Within HSE06, CaLaYZn [I4/mmm, #139] is found to have a volume of 32.7 Å³/atom.